Calculated properties

compound & space group & case & functional & remark & result \\
\hline
wurtzite zinc monoxide & P6$_{3}$mc, no. 186 & pair made of Zn-site Ag and the Li interstitial, charge +1, spin 1/2, about Cs symmetry, nucleus: Zn with 4 O at 1.94 to 2.03 Å, 2.79 Å from the atom with the most spin & HSE06 hybrid DFT & - & ⁶⁷Zn quadrupolar coupling constant C$_{Q}$ 11.5 MHz; quadrupole asymmetry parameter 0.72; spin density integrated over the atom's Voronoi cell 0.008 electrons; spin-up minus spin-down s occupation in the atom's PAW sphere -0.003 electrons; local p-channel spin population (PAW-sphere projection) -0.002 electrons; d-projected spin magnetization within the atom's PAW sphere 0.011 electrons \\
Ta impurity at the Σ9 (114)[1$\bar{1}$0] symmetric tilt grain boundary in face-centered cubic Rh & - & 1 solute atom per 1.23 nm² & RPBE & the same calculation in r2SCAN missed its lab check & energy change on moving the solute from a substitutional site in bulk Rh to the most stable segregation site -0.36 eV \\
Si diffusion along the Σ13 (510)[001] symmetric tilt grain boundary in fcc Al & - & - & RPBE & the same calculation in r2SCAN missed its lab check; may depend on the cell's width & E$_{m}$(Si_i) along [001], interstitial or interstitialcy 0.19 eV \\
stepped Pt(100) surface with a single Nb adatom at a close-packed step & - & - & RPBE & the same calculation in r2SCAN+rVV10 missed its lab check on metal adatoms; the adatom is metastable, as it's lower once it enters or rearranges the surface & adsorption energy of the adatom attached to the step from the lower terrace, free-atom reference (negative = bound) -7.864 eV \\
cyclo[CH(SiCl3)CHCHCHCH] adsorbed on Si/Ti-terminated Ti5Si3(0001) & - & - & rev-vdW-DF2 & the program warned about an electronic state & shortest C–Ti bond length between adsorbate and surface 2.10 angstrom; shortest H–Ti bond length between adsorbate and surface 1.98 angstrom; shortest C–Si bond length between adsorbate and surface 2.27 angstrom; d$_{max}$(Cl-Si) within the adsorbate 2.05 angstrom; length of the Si–C bond in the adsorbed state 1.88 angstrom; length of the C–H bond in the adsorbed state 1.15 angstrom \\
HfC & Fm-3m & Mn migration by the vacancy mechanism, on C's site, paired with a vacancy of C & r2SCAN meta-GGA & this method missed its lab check & Q at fixed vacancy concentration 2.54 eV \\
initial complex of Sc(C$_{2}$H$_{5}$)$_{2}$Br with Zn(C$_{2}$H$_{5}$)$_{2}$ on the gas-phase ligand-exchange pathway to Sc(C$_{2}$H$_{5}$)$_{3}$ + Zn(C$_{2}$H$_{5}$)Br & - & spin-zero state & ωB97X-D3(BJ) & - & Zn-Br bond distance (bond that forms during the reaction) 2.83 angstrom; Mayer bond order (MBO) of the Zn–Br bond created during the reaction 0.20 \\
a-LaAlO$_{3}$ & - & reaction Al-O + NH3 → Al-NH2 + H-O of one molecule with one Al-O bond, at one 1.78 Å bond picked for a low transition state and for a low product, with the attacked Al bonded to 4 O, and the leaving O to 3 Al and 1 La at angles of 91°, 92° and 175° to the bond & r2SCAN+rVV10 & this method missed its lab check on reaction energies; a learned potential made the glass; other bonds change too; the search is unsure in glasses with a metal & energy change on reaction, starting from the free gas and the gas-free glass (negative when favoured) -0.10 eV \\
boron monoarsenide & F$\bar{4}$3m, no. 216 & stretched along [100] with all other stress components relaxed to a constant 2 GPa hydrostatic tension, stress and strain in excess of their hydrostatic values & r2SCAN meta-GGA & - & enthalpy change ΔH at a tensile strain of 15% 232.8 meV atom⁻¹; enthalpy change ΔH at a tensile strain of 17.5% 310.6 meV atom⁻¹; enthalpy change ΔH at a tensile strain of 20% 396.8 meV atom⁻¹; enthalpy change ΔH at a tensile strain of 22.5% 490.3 meV atom⁻¹; enthalpy change ΔH at a tensile strain of 25% 589.3 meV atom⁻¹; enthalpy change ΔH at a tensile strain of 27.5% 692.2 meV atom⁻¹ \\
moly disilicide & I4/mmm, no. 139 & Si-site Re, chemical-potential range limited by precipitation of the pure elements or by vacancies forming spontaneously, without other compounds as competing phases & optB86b-vdW on r2SCAN geometries & not checked against measurements; may not be converged with the cell's size & solution energy of Re under Mo-rich conditions, relative to bulk Re 3.28 eV; solution energy of Re under Si-rich conditions, relative to bulk Re 3.97 eV \\
vanadium aluminium carbide & P6$_{3}$/mmc, no. 194 & vanadium-site Cr & PBEsol on r2SCAN geometries & not checked against measurements & heat of solution of chromium (references: bulk Cr and bulk V) 0.72 eV \\
ordered Hf$_{0.5}$Zr$_{0.5}$O$_{2}$ & Pc, no. 7 & pair made of O-site C and Hf-site Si, polar orthorhombic phase, Hf and Zr in alternate (001) planes, charge -1, spin 1/2, on the O site with 2 Hf and 2 Zr at a mean 2.19 Å, about C1 symmetry, nucleus: O with 2 Zr at 2.12 to 2.26 Å and 2 Hf at 2.15 to 2.29 Å, 2.79 Å from the atom with the most spin & HSE06 hybrid DFT & this charge is never the stable one & smallest-magnitude principal value of the ¹⁷O hyperfine tensor -5.31 MHz; ¹⁷O principal hyperfine coupling constant (middle by magnitude) -5.49 MHz; ¹⁷O principal hyperfine coupling constant (largest in magnitude) -17.1 MHz; core-polarization contribution to the ¹⁷O isotropic hyperfine coupling constant 2.73 MHz \\
amorphous Ga-Zn-O with Ga:Zn = 1:2 & - & O atom (bonded to 2 Ga and 2 Zn at 1.83 to 2.43 Å), melt-quench model no. 6, without defects & r2SCAN meta-GGA & such values missed their lab check; a learned potential made the glass & ¹⁷O quadrupole coupling C_Q (eQV_zz/h) 5.08 MHz; η (EFG) 0.31 \\
Ge4SeS3 & P-1 & Ni on Ge's site, an ordered alloy, on the 2i site with 3 S neighbours at a mean 2.44 Å & DD-RSH-CAM & this method missed its lab check & single stable charge state of the dopant 0.00 e \\
α-aluminum(III) oxide & - & pair made of Al-site La and Al-site La, charge -1, spin 1/2, about C1 symmetry, nucleus: Al with 6 O at 1.79 to 2.08 Å, 2.98 Å from the atom with the most spin & PBEsol on HSE06 geometries & - & ²⁷Al C$_{Q}$ 5.93 MHz; spin density integrated over the atom's Voronoi cell 0.034 electrons \\
gaseous Cr(C2H4)(CO)4 & - & name: tetracarbonyl(ethylene)chromium & binary-encounter-Bethe (BEB) theory on G0W0 levels//ωB97X-D3(BJ) & not checked against measurements & total electron ionization cross section at 50 eV 19.7 Å²; total electron ionization cross section at 70 eV 21.7 Å²; total electron ionization cross section at 100 eV 22.0 Å²; total electron ionization cross section at 200 eV 18.6 Å²; total electron ionization cross section at 500 eV 11.5 Å²; total electron ionization cross section at 1000 eV 7.13 Å² \\
gas-phase reaction MoOF4 + Si(OCH3)(OSiH3)3 → Mo(OSi(OSiH3)3)(CH3O)F4 & - & second reactant: a molecular model of a methoxy group; surface modeled: silica & ωB97X-D3(BJ) (ωB97X-V for some structures) & - & molar activation entropy from infinitely separated reactants along the singlet reaction path at 1 bar and 298 K -218.5 J/(mol K); ZPE correction to the singlet barrier height measured from the isolated reactants 5.0 kJ mol⁻¹ \\
monoclinic gallium sesquioxide & - & pair made of Ga-site Hf and Ga-site Li, charge +1, spin 1, on the Ga site with 4 O at a mean 1.84 Å and the Ga site with 6 O at a mean 2.00 Å, about C1 symmetry, nucleus: Ga with 6 O at 1.92 to 2.09 Å, 2.02 Å from the atom with the most spin & PBEsol on HSE06 geometries & the isotropic part lacks core polarization & ⁶⁹Ga isotropic hyperfine coupling -34.4 MHz; b(⁶⁹Ga) (axial hf term, A∥ = a + 2b) -0.26 MHz \\
SiO$_{2}$-on-Si$_{3}$N$_{4}$ structure & - & N atom (bonded to 1 N at 1.43 Å and 2 Si at 1.72 to 1.74 Å; 3.5 Å from the defect's centre; 3.0 Å into the amorphous Si3N4 from the interface) at interstitial O (charge 0; 0.5 Å into the amorphous Si3N4 from the interface) in a stack & HSE06 ΔSCF & atoms' shifts narrowly missed their lab check; one small model of the interface & N 1s BE shift (reference: mean peak position inside the amorphous Si$_{3}$N$_{4}$, defect absent) 1.05 eV \\
HCOOH* dissociating into CHOH* and O* on Mo (110) precovered with 1.1 methylbenzene per square nanometre & - & in-plane cell area 1.75 nm² & r2SCAN+rVV10//rev-vdW-DF2 & not checked against measurements & reaction energy E$_{rxn}$, non-interacting separate adsorbates -1.12 eV \\
t-phase ZrO$_{2}$ (P42/nmc) doped with 6.25% Y (cation-site basis) and 3.12% Cl (anion-site basis) & - & stress-free, Zr$_{30}$Y$_{2}$O$_{62}$Cl$_{2}$ SQS supercell, one configuration & r2SCAN+rVV10 & this method missed its lab check & relative energy with respect to the ferroelectric Pca2_1 phase 30.9 meV per formula unit \\
initially bare Si(100), with buckled dimers (p(2×2)), after adsorbing 1.7 S per nm² & - & reaction S(g) → S(surface), 1.18 nm² cell & r2SCAN+rVV10 & this method missed its lab check on metals & mean differential reaction energy over the range from zero to this coverage -4.97 eV \\
4H-carborundum & P6$_{3}$mc, no. 186 & pair made of a C-on-Si antisite defect and Si-site vanadium, 4H polytype, charge -1, spin 1, on the quasi-cubic site of Si and the quasi-cubic site of Si, about C1 symmetry, nucleus: C with 4 C at 1.61 to 1.68 Å, part of the defect, 3.06 Å from the atom with the most spin & DD-PBE0 on HSE06 geometries & - & ¹³C isotropic hyperfine parameter a$_{iso}$ 17.6 MHz; b(¹³C) (where A∥ = a + 2b) 1.08 MHz; spin density integrated over the atom's Voronoi cell 0.017 electrons \\
amorphous SiO2 with 2.1 OSiMe3 and 2.1 OH per nm² & - & O atom (in CO; bonded to C) of reacted CO (turned into C2H3O (with CH3 from the slab, on Si)), coverage 0.69 per nm² & HSE06 ΔSCF on r2SCAN+rVV10 geometries & not checked against measurements; one small patch, and a learned potential made the glass; the surface is metastable, as it has a lower form; other products may be lower & O 1s XPS chemical shift referenced to the O atom bonded to C in the free CO molecule -6.04 eV \\
amorphous In-Ga oxide (In:Ga = 1:1) & - & O atom (bonded to 3 In at 2.03 to 2.12 Å), defect-free, quenched sample 5 & HSE06 on r2SCAN geometries & such values missed their lab check; a learned potential made the glass & ¹⁷O quadrupole coupling C_Q (eQV_zz/h) 5.84 MHz \\
Si vacancy near the interface of nitrided SiO2 on Si0.75Ge0.25(110) strained to Si & - & 8.5 Å deep in Si$_{0.75}$Ge$_{0.25}$ from interface 1, site coordinated by 3 Ge and 1 Si & TASK & one site in one model; shallow levels aren't counted & stable defect charge at E$_{F}$ − E$_{V}$ = 0, with E$_{V}$ that of Si$_{0.75}$Ge$_{0.25}$ 0.00 e; thermodynamically stable charge state at E$_{F}$ = E$_{CBM}$ in Si$_{0.75}$Ge$_{0.25}$ -2 e \\
hydroxylated monoclinic HfO$_{2}$ ($\bar{1}$11) facet with 2.3 terminal OH and 2.3 μ-OH groups per nm² & - & C atom (in C9H17N2Zr; bonded to 3 H and N; one of 4 alike) of the adsorbed product of the step O-H* + ZrCp(NMe2)3 → O-Zr(C5H5)(NMe2)2* + HNMe2, areal coverage of 0.76 per square nanometer & r2SCAN on r2SCAN+rVV10 geometries & the product may have lower forms & Bader atomic charge q(C) in the electronic ground state 0.32 e; QTAIM charge of C in the presence of the core hole, including the hole's charge -0.79 e; increase in the adsorbate's Bader electron population with the core hole (an overestimate of the charge transfer) 0.15; peak-to-peak variation of the initial-state carbon 1s shift among like atoms 0.14 eV \\
(001)-oriented polar orthorhombic Hf$_{0.5}$Zr$_{0.5}$O$_{2}$ (space group Pca2_1) between short-circuited (110)-oriented molybdenum electrodes & - & 8 cation planes thick, ordered alloy, bcc Mo strained to fit the film, abrupt single-domain model, polarization counted from cubic fluorite, with Mo in place of all the outermost cations and 1 O added for each outermost cation at its top interface, polarized toward the top interface & PBEsol with a finer k-mesh on r2SCAN+rVV10 geometries & the same calculation in HSE06 missed its lab check & electron barrier Φ$_{e}$ at the interface with negative bound polarization charge 1.40 eV; electron injection barrier at the electrode to which the polarization points 2.01 eV; Φ$_{p}$ (P pointing away from the interface) 2.66 eV; E$_{F}$ − E$_{V}$ at the interface that the polarisation points towards 2.05 eV \\
rock salt ZnO with Se on 2.08% of the anion sites & - & relaxed lattice, Zn$_{48}$O$_{47}$Se simulation cell & HSE06 on r2SCAN+rVV10 geometries & this method missed its lab check & calculated bandgap energy (counting any defect levels) 2.36 eV \\
SnF$_{4}$(001) facet & - & reaction Sn* + F* + NH3(g) → Sn(NH2)* + HF(g) at a top Sn atom (originally bonded to 6 F), surface area of 1.65 nm² per cell & rev-vdW-DF2//r2SCAN+rVV10 & not checked against measurements & reaction energy of ligand uptake -0.03 eV \\
removal of one chlorine atom from an isolated ZrCl$_{4}$(NH$_{3}$) molecule to leave ZrCl$_{3}$(NH$_{3}$) & - & - & CCSD(T)//ωB97X-D3(BJ) & not checked against measurements & bond dissociation energy D_0 4.79 eV \\
double-layer MoSSe with AbA BcB stacking order and S-terminated outer surfaces (planes S, Mo, Se, Se, Mo, S) & - & 4 GPa pressure applied perpendicular to the layers, first letter is the lowest site, anion sites in capitals & r2SCAN+rVV10 & not checked against measurements & energy of the valence band top at the Gamma point measured from the vacuum level above -5.890 eV; fraction of the VBM state localized on layer 1 from the bottom 44 %; fraction of the VBM state localized on layer 2 from the bottom 56 %; E$_{CBM}$(K) − E$_{vac}$ (top side) -4.684 eV; fraction of the CBM probability density in layer 1 from the bottom 100 %; fraction of the CBM probability density in layer 2 from the bottom 0.00 % \\